Calculated properties

[HSE06] gallium nitride (GaN), antisite gallium on the nitrogen sublattice, in its lowest form at each charge (remark: not checked against measurements): relaxation volume in charge state -1 with the Fermi level at the valence band maximum = 19.9 Å3, relaxation volume for q = -1, EF at the CBM = 13.8 Å3, linear strain dependence of the formation energy under in-plane biaxial tension on (001), defect charge -1, Fermi level pinned at the valence band edge = -299 meV/%, rate of change of the formation energy with uniaxial-stress tensile strain along [100], q = -1, Fermi energy at the valence band edge, lowest value over orientations = -149 meV/%, formation energy change per unit tensile strain under [100] uniaxial stress, highest value over orientations, q = -1, EF at the valence band maximum = -78 meV/%
[r2SCAN-D4//ωB97X-D3(BJ)] the gas-phase ion-pair formation e⁻ + GeH(NMe2) → GeH⁺ + NMe2⁻ + e⁻ (remark: not checked against measurements): thermodynamic energy threshold E_thr at 0 K = 10.78 eV
[optB88-vdW//r2SCAN+rVV10] amorphous TiO2 with 4.1 OH per nm², reaction O-H* + MoO2Cl2 → O-MoO2Cl* + HCl at a full inhibitor layer of trimethoxy(propyl)silane (bound by Si(nPr)(OMe)3 + H* → SiC5H13O2* + CH4O; 2.0 per nm²), less one molecule per cell,, 1.46 nm² cell (remark: not checked against measurements; one patch of a glass that a learned potential made): transition-state energy referenced to the reactants at infinite separation = -0.19 eV, reaction barrier from the adsorbed state = 1.02 eV, change in transition-state energy due to the inhibitor (inhibited − uninhibited, most favorable site on each) = 0.58 eV, final-state energy with products adsorbed, relative to reactants at infinite separation = -0.70 eV, overall reaction energy, separated reactants to separated products = -0.18 eV
[RPBE//r2SCAN+rVV10] fluorinated bixbyite In2O3(111), with 3.4 F per nm², reaction In* + 3 F* + 2 SiI4(g) → In vacancy + InFI2(g) + 2 SiFI3(g) at a top In atom (originally bonded to 3 O and 3 F), 1.78 nm² cell (remark: r2SCAN+rVV10 missed its lab check on which materials etch): overall ΔE per removed atom = 1.04 eV